compound & space group & case & experimental value & functional & result \\
\hline
tetragonal FePO$_4$ & I-4 & - & FePO4 (phase not stated): formation enthalpy = -299.6 kcal/mol (298 K) & r2SCAN+U & heat of formation -2.17 eV per atom \\
La2ScAlO6 & P21/c & - & - & DFT (r2SCAN) & G 97 GPa; modulus of elasticity in tension 246 GPa \\
orthorhombic Ti$_2$Li$_2$K$_3$F$_{11}$ & Immm & - & - & r2SCAN+U & cell volume per atom 14.2 Å^3/atom \\
rhombohedral PdNi$_4$ & R-3m & - & - & r2SCAN+rVV10 & maximum on-site magnetic moment 0.86 Bohr magnetons; μ$_{0M}$ 0.68 T; absolute spin polarisation at the Fermi level 72 %; energy gain of the FM state over the most stable alternative spin configuration 8 meV per magnetic atom \\
monoclinic OsSbO$_4$ & P2$_1$/m & - & - & DFT (r2SCAN) & total magnetic moment per atom 0.00 μB/atom \\
Ni3Ga2Sb4 & P4/mmm & - & - & r2SCAN+rVV10 & total magnetic moment per atom 0.00 μB/atom \\
orthorhombic VNbO$_5$ & Pnma & - & - & hybrid DFT (HSE06) & computed direct gap E$_g$^dir 4.06 eV \\
orthorhombic Ru$_2$MnSe$_5$ & Cmc2$_1$ & - & - & r2SCAN+rVV10 & heat of formation -0.59 eV per atom \\
rhombohedral Hf$_3$S$_5$ & R-3m & - & - & r2SCAN+rVV10 & density ρ 7.04 g/cc; formation energy with respect to competing phases 1 meV atom⁻¹; cohesive energy of the solid 6.23 eV per atom; density of states at the Fermi energy 0.31 per eV per atom \\
BiSb2Se5 & P-3m1 & - & - & r2SCAN+rVV10 & computed direct gap E$_g$^dir 0.17 eV \\
cubic Os$_4$Ba$_3$O$_{12}$ & Im-3m & - & - & DFT (r2SCAN) & density ρ 9.08 g/cc; cohesive energy of the solid 5.55 eV per atom; density of states at the Fermi energy 0.27 per eV per atom \\
YAuRu2O6 & P4/nbm & - & - & DFT (r2SCAN) & cell volume per atom 11.6 Å^3/atom \\
tetragonal TiMgBaTe$_4$ & I-4 & - & - & DFT (r2SCAN) & heat of formation -1.14 eV per atom \\
cubic Ir$_8$Ru$_8$Sc$_6$Si$_7$ & Fm-3m & - & - & DFT (r2SCAN) & heat of formation -0.75 eV per atom \\
AgGaNb2S5 & Pmn21 & - & - & r2SCAN+rVV10 & density ρ 5.12 g/cc; formation energy with respect to competing phases 39 meV atom⁻¹; cohesive energy of the solid 4.90 eV per atom \\
monoclinic In$_2$Tl$_4$Se$_5$ & P2$_1$/c & - & - & HSE06+D3 & cell volume per atom 27.6 Å^3/atom \\
orthorhombic BiMg$_3$As$_2$P & Pmmm & - & - & r2SCAN+rVV10 & heat of formation -0.42 eV per atom \\
Pd4Ag2Hg8Cd4S3 & P-4m2 & - & - & r2SCAN+rVV10 & cell volume per atom 21.1 Å^3/atom \\
tetragonal AlPO$_4$ & I-4 & - & - & DD-RSH-CAM & computed DD-RSH-CAM direct–fundamental gap difference E$_g$,dir − E$_g$ 0.00 eV \\
orthorhombic La$_2$GeTe$_4$ & Cmcm & - & - & r2SCAN+rVV10 & density ρ 6.68 g/cc; formation energy with respect to competing phases 71 meV atom⁻¹; cohesive energy of the solid 4.56 eV per atom; density of states at the Fermi energy 0.20 per eV per atom \\
monoclinic VZrTe$_4$ & P2/m & - & - & r2SCAN+rVV10 & maximum on-site magnetic moment 1.77 Bohr magnetons; μ$_{0M}$ 0.10 T; absolute spin polarisation at the Fermi level 45 %; energy gain of the FM state over the most stable alternative spin configuration 22 meV per magnetic atom \\
monoclinic GeRu$_2$O$_7$ & P2$_1$/c & - & - & r2SCAN+rVV10 & cell volume per atom 10.1 Å^3/atom \\
rhombohedral AsTeCl & R3m & light: 520, lifetime: 1, gap: HSE06, bands: semilocal & - & AMSET (on r2SCAN's bands) & electron mobility μ$_n$ in the solar cell 121.9 cm2/V·s; hole mobility in the cell 19.4 cm2/V·s \\
Mn5GaSe8 & F-43m & - & - & DFT (r2SCAN) & cell volume per atom 22.2 Å^3/atom \\